Within r2SCAN, Cu (fcc) sigma-3 (112)[1-10] symmetric tilt grain boundary containing F (one solute atom per 0.63 nm²) (remark: only its sign was checked against measurements) is found to have an effect of solute on work of separation, per solute atom, Rice-Wang (positive = cohesion-enhancing, negative = embrittling), without solute rearrangement to other surface sites of -1.68 eV and a ΔW_sep (solute at its as-cleaved surface site) of -0.43 J m⁻².
Within PBEsol, interstitial H at the coincidence interface of B20 CoSi(001) with bcc Ta(110) (one solute atom per 1.15 nm², matched at 6:15 surface cells, rotated by 1°, Ta strained by 2.7% and -3.2%) (remark: the same calculation in r2SCAN missed its lab check; an idealized interface, with no sites tried inside the Ta; the interface was relaxed in a higher electronic state; the conductor would break within itself first) is found to have a Rice-Wang change in work of separation per solute atom, solute on the Ta fracture surface (negative if embrittling) of -0.51 eV.
Within RPBE, Ir (fcc) sigma-3 (112)[1-10] symmetric tilt grain boundary containing Mn (one solute atom per 0.72 nm²) (remark: only its sign in r2SCAN was checked against measurements) is found to have a Rice-Wang change in cleavage work per impurity atom (negative when embrittling), impurity at its minimum-energy site on either cleaved surface of -0.21 eV.
Within PBEsol, C at the coincidence interface of Mo(110) with Ru(0001) (one solute atom per 1.05 nm², matched at 15:16 surface cells, rotated by 24.7°, Ru strained by 3% and 0.9%) (remark: the same calculation in r2SCAN missed its lab check; an idealized interface, with no sites tried inside the Ru) is found to have a Rice-Wang change in work of separation per solute atom, solute on the Ru fracture surface (negative if embrittling) of -0.23 eV.
the Σ5 (210)[001] symmetric tilt coincidence-site-lattice boundary in CsCl-type RuAl with Cl occupying the Al site (one solute atom per 1.19 nm²) was studied in PBEsol (remark: not checked against measurements), where its Rice-Wang change in cleavage work per impurity atom (negative when embrittling), impurity at its minimum-energy site on either cleaved surface equals -3.17 eV.
Cu at the coincidence interface of Mo(110) with Ta-terminated WC-type TaN(0001) (one solute atom per 1.05 nm², matched at 15:14 surface cells, rotated by 0.4°, TaN strained by 1.4% and -0.7%) was studied in RPBE (remark: the same calculation in r2SCAN missed its lab check; an idealized interface, with no sites tried inside the TaN), where its Rice-Wang change in work of separation per solute atom, solute on the Mo fracture surface (negative if embrittling) equals -0.55 eV.
Ti at the Σ5 (310)[001] symmetric tilt grain boundary in bcc Mo (one solute atom per 0.78 nm²) was studied in RPBE (remark: only its sign in r2SCAN was checked against measurements), where its Rice-Wang change in cleavage work per impurity atom (negative when embrittling), impurity at its minimum-energy site on either cleaved surface equals -0.40 eV.
interstitial N at the metastable form of the Σ5 (310)[001] symmetric tilt grain boundary in θ-CuAl2 (one solute atom per 0.91 nm²) was studied in RPBE (remark: not checked against measurements; a lower structure may exist), where its effect of solute on work of separation, per solute atom, Rice-Wang (positive = cohesion-enhancing, negative = embrittling), without solute rearrangement to other surface sites equals 0.69 eV.
Within RPBE, substitutional P on the Al site at the Al3Sc(111)/Ti(0001) coincidence interface (one solute atom per 0.87 nm², matched at 1:4 surface cells, rotated by 0°, Ti strained by -1.6% and -1.6%) (remark: the same calculation in r2SCAN missed its lab check; an idealized interface, with no sites tried inside the Ti; a lower structure may exist; a lower, rearranged form isn't counted; the conductor would break within itself first) is found to have a Rice-Wang change in work of separation per solute atom, solute on the Ti fracture surface (negative if embrittling) of -0.41 eV.
Ti substituting for Si at the (114)[1-10] symmetric tilt grain boundary in C11b WSi2 (one solute atom per 0.82 nm²) was studied in PBEsol (remark: not checked against measurements), where its effect of solute on work of separation, per solute atom, Rice-Wang (positive = cohesion-enhancing, negative = embrittling), without solute rearrangement to other surface sites equals 0.00 eV.
Cl at the Rh(111)/β-Si3N4(0001) coincidence interface (one solute atom per 1.56 nm², matched at 25:3 surface cells, rotated by 30°, Si3N4 strained by 2% and 2%) was studied in PBEsol (remark: the same calculation in r2SCAN missed its lab check; an idealized interface, with no sites tried inside the Si3N4; includes a transfer of charge that parted faces wouldn't have), where its Rice-Wang change in work of separation per solute atom, solute on the Si3N4 fracture surface (negative if embrittling) equals -2.36 eV.
Within PBEsol, substitutional S on Sc sites at the Al3Sc(111)/TaN(0001) interface (WC-type TaN, Ta-terminated) (one solute atom per 0.87 nm², matched at 1:4 surface cells, rotated by 0°, TaN strained by -1.6% and -1.6%) (remark: the same calculation in r2SCAN missed its lab check; an idealized interface, with no sites tried inside the TaN; the conductor would break within itself first) is found to have a Rice-Wang change in work of separation per solute atom, solute on the Al3Sc fracture surface (negative if embrittling) of -0.20 eV.